amorphous HfO₂ surface bearing 6.7 OH groups per nm², (cyclopentadienyl)tris(dimethylamido)hafnium adsorbed on a full inhibitor layer of butyltrihydroxysilane (bound by Si(nBu)(OH)3 + OH* → SiC4H11O3* + H2O; 4.2 per nm²), less one molecule per cell,, 1.19 nm² cell | transition-state theory on HSE06-D3(BJ)//r²SCAN+rVV10 (remark: not checked against measurements; one patch of a glass that a learned potential made; the reference layer relaxed to a lower form; with estimated vibrations) | Arrhenius E_des for intact molecular desorption at 250 °C: 0.80 eV | log10 of the rate coefficient for molecular desorption in s⁻¹ at 150 °C: 9.5 | log10 of the rate coefficient for molecular desorption in s⁻¹ at 250 °C: 11.4 | log10 of the rate coefficient for molecular desorption in s⁻¹ at 350 °C: 12.6
α-cristobalite SiO2(101) with 4.9 single silanols per nm², reaction O-Hf(NEtMe)3* + MeNH2 → O-Hf(NHMe)(NEtMe)2* + HNEtMe (co-reactant's ligand exchange; following O-H* + Hf(NEtMe)4 → O-Hf(NEtMe)3* + HNEtMe; the grafted Hf is bonded to one O and one OH of the surface), 1.63 nm² cell | RPBE//r²SCAN+rVV10 (remark: not checked against measurements) | energy of adsorption before reaction, with negative values for bound states: -0.31 eV | reaction energy for the lowest-energy site found, between separated reactants and separated products: -0.43 eV
HfCl₄ adsorbed on Si(111)-(1×1)-Cl with monolayer Cl termination of the top Si atoms, coverage 0.87 per nm², intact | rev-vdW-DF2//r²SCAN+rVV10 (remark: not checked against measurements) | adsorption energy (negative if bound): -0.30 eV
amorphous InGaZnO4 of low density (4.75 g/cm³), Zn atom (bonded to 4 O at 1.89 to 2.05 Å) (the higher in coupling of 2 such), defect-free, quenched sample 5 | r2SCAN (remark: such values missed their lab check; a learned potential made the glass) | zinc-67 quadrupolar coupling C_Q: 23.5 MHz | asymmetry parameter of the nuclear quadrupole interaction: 0.89